First-principles data

When a two-dimensional crystal of BiSbSe3 (Pmn21) (2L) is calculated with r2SCAN+D4, the CBM depth below vacuum is 4.39 eV.
We ran LDA on a sheet of In8TeS2Se5 (Pm) (2 layers) (remark: doubtful) and found that its CBM depth below vacuum is 4.75 eV.
When the (11-20) surface of Ga3Al2P3Sb2 (R3m) (8.1 Å film) is calculated with PBEsol, the CBM depth below vacuum is 4.21 eV.
We ran mBEEF on the (100) Mg5STe4 surface (I-4m2) (film thickness 4.5 Å) (remark: doubtful: the cells may differ in a second way, such as a distortion that only some of them made, so their differences needn't come from the stated change) and found that its CBM depth below vacuum is 3.03 eV.